Calculated properties

formula; symmetry; system; functional; remark; conduction-band effective mass [m₀]
Cs2HfBr5I; #107; (110) biaxial strain, ε = +1%; HSE06; doubtful; 1.56
PbCd3S4; Pm; +1.5% biaxial strain in the (001) plane; r²SCAN; -; 0.31
ordered Ga0.5Al0.5N; #8; ε_biax = +1.5% in the (100) plane, all other strains zero; LDA; -; 0.24
SnO2; -; 2D sheet; LDA; -; 0.35
C22H15F2O6P; #1; -; HSE06+D3(BJ); doubtful; 6.67
Hf2TiSiO8; Cmm2; -2% biaxial strain in the (001) plane; GLLB-SC; doubtful; 2.40
C18H12BrN3O3; P-1; -; rVV10; doubtful; 6.70
ordered Hg0.25Zn0.75S; #156; -; GLLB-SC; -; 0.17